- Ni4Pd3 [R3m], FM ordering: DFT (LDA) density of states N(E) averaged over approximately E_F ± 0.4 eV 1.549 states/eV per atom, near-E_F spin polarization -54.69 %, highest spin magnetic moment among all atomic sites 0.771 μB